Formula  Space group  Functional  Remark  Result
yttrium scandium oxide YSc3O6  #148  r²SCAN  without LO-TO splitting  highest optical phonon frequency at Γ 638 cm^-1
I-WCu2S4  -  r2SCAN+rVV10  -  formation enthalpy -0.59 eV atom⁻¹